First-principles data

Within r²SCAN, Si$_5$Ge$_6$C [Pm, monoclinic] (at p = 1.5 GPa) is found to have a lattice parameter along the a axis of 6.568 Å, a unit-cell parameter b of 3.801 Å, a length of lattice vector c of 9.291 Å, a ρ of 4.212 g cm⁻³, a mean nearest-neighbour (NN) spacing of 2.231 Å and a shortest center-to-vertex distance in the C coordination polyhedron of 1.956 Å.
Within PBEsol, PtCo$_2$ [Fd$\bar{3}$m, cubic] (magnetic configuration: parallel) is found to have a total magnetic moment per atom of 1.28 μ_B/atom.
Within B3LYP, carbon dioxide [Pnma, orthorhombic] is found to have a calculated smallest direct gap of 8.619 eV.
sodium cyanide [Cc, monoclinic] (at p = 0.5 GPa) was studied in LDA, where its harmonic average of the effective mass of holes over crystal directions equals 2.646 m_0.
double perovskite strontium aluminum tantalate was studied in mBJ (remark: doubtful), where its harmonic average of the effective mass of holes over crystal directions equals 1.299 m_0.
Y$_2$CoPdC [P4/mmm, tetragonal] (-1% equibiaxial strain in (001)) was studied in SevenNet-0 (machine-learned potential), where its elastic strain energy equals 2.634 meV per atom and its mean in-plane normal stress in the tension-positive convention equals -2.388 GPa.
Within r²SCAN, trirutile Ta$_2$VO$_6$ ((100) in-plane biaxial strain of +2%, no out-of-plane cell relaxation) (remark: not the ground state) is found to have a total magnetic moment per atom of 0.33 μ_B/atom.
Hf3Zr3PtSb2 [P-62m] was studied in PET-OMat-S (machine-learned potential), where its single-crystal elastic constant C44 equals 64.18 GPa, its Poisson's ratio ν$_H$ in the Hill approximation equals 0.328, its longitudinal wave velocity of the polycrystalline aggregate equals 4.124 km s⁻¹, its transverse elastic wave velocity in the polycrystal equals 2.086 km s⁻¹ and its θ$_D$ from elastic constants equals 249.4 K.
Within rev-vdW-DF2, HfTaSnTe$_6$ [P3m1, trigonal] ([1$\bar{1}$00] axis strained uniaxially by -1.5%) is found to have a density of states within about 0.2 eV of the Fermi energy of 0.610 states/eV per atom, an elastic strain energy of 1.203 meV per atom and a longitudinal stress in uniaxial tension (+) or compression (−) of -0.813 GPa.
Within PET-MAD-S 1.6 (machine-learned potential), La$_6$As$_2$SbBi$_3$ [C2/m, monoclinic] (-1% equibiaxial strain in (010)) is found to have a V/N of 33.4 Å³ per atom.
Within PBEsol, MnPd$_4$CuGa$_2$ [P4/mmm, tetragonal] (at p = 1.5 GPa) is found to have a total magnetic moment per atom of 0.00 μ_B/atom.
KLaHfTiO$_6$ [F$\bar{4}$3m, cubic] was studied in TASK (remark: doubtful), where its electron band mass equals 0.75 m_0.
Within HSE06+D3(BJ), C$_6$H$_{14}$N$_2$Te$_{10}$ [P$\bar{1}$, triclinic] ([100] axis strained uniaxially by -0.8%) is found to have a calculated smallest direct gap of 1.532 eV.
Fe2Pt3Al [Cmmm] (spins ferromagnetic) was studied in r²SCAN, where its calculated electronic band gap equals 0.00 eV.
Cd$_4$N$_3$ [I4/mmm, tetragonal] was studied in vdW-DF2, where its density of states within about 0.2 eV of the Fermi energy equals 0.386 states/eV per atom.
Na$_2$ZrSeO$_6$ [R$\bar{3}$, rhombohedral] (+1% equibiaxial strain in (0001)) was studied in MS1, where its elastic strain energy equals 0.641 meV per atom and its mean in-plane normal stress in the tension-positive convention equals 2.736 GPa.